Simulation summary

Formula & Symmetry & Case & Method & Result & measured \\
\hline
HgZr2Mo & P4/mmm & - & PET-OMat-S (machine-learned potential) & second-order elastic constant C$_{44}$ 23.70 GPa; Poisson's ratio (Hill) 0.372; longitudinal wave velocity of the polycrystalline aggregate 3.817 km s⁻¹; S-wave velocity of the polycrystalline material 1.722 km s⁻¹; Debye temperature from elastic constants 211.5 K & - \\
C$_6$H$_{14}$P$_4$O$_4$Te$_2$ & P-1 & - & rVV10 & effective mass of electrons 0.90 m0 & - \\
Fe3Si4 & C2/m & spins alternating (010) planes & BEEF-vdW & mean density of states in a window of roughly ±0.4 eV centred on E$_F$ 0.853 states/eV per atom; maximum local spin moment 1.246 Bohr magnetons; energy relative to the ferromagnetically initialized state 28.83 meV per Fe atom & - \\
Ni$_2$AuSn$_4$ & R-3m & at 2.5 GPa & DFT-PBEsol & mean density of states in a window of roughly ±0.2 eV centred on E$_F$ 0.354 states/eV per atom & - \\
Ti5Ru3 & Im-3m & - & DFT-HSE06 & second-order elastic constant C$_{44}$ 85.90 GPa; maximum local spin moment 1.431 Bohr magnetons; Poisson's ratio (Hill) 0.284; longitudinal wave velocity of the polycrystalline aggregate 6.696 km s⁻¹; S-wave velocity of the polycrystalline material 3.675 km s⁻¹; Debye temperature from elastic constants 496.2 K & - \\
P$_2$S$_3$ (diphosphorus trisulfide) & P2$_1$/c & - & r2SCAN+D3(BJ) & formation energy -0.25 eV/atom & P2S3 (phase not stated): formation enthalpy = -19.2 kcal/mol, or -0.167 eV/atom (relative to white phosphorus) \\
ZrS & F-43m & - & MS0 & formation energy -1.01 eV/atom & - \\
FeMgSe & P-3m1 & - & rev-vdW-DF2 & formation energy -0.28 eV/atom & - \\